Simulation summary

B solute in (001)-oriented Si (−1% strain) in contact with As at Δμ = −0.75 eV by r2SCAN → clearing potential -0.975 eV, mean surface stress 1.85 N/m, distance to a phase boundary 0.22 eV, segregation energy -0.165 eV
Sn solute in (001)-oriented Ge (−4% strain) in contact with Cl at Δμ = −0.2 eV by VASP (PBE) → clearing potential -0.655 eV, mean surface stress 0.311 N/m, distance to a phase boundary 0.36 eV, segregation energy -0.289 eV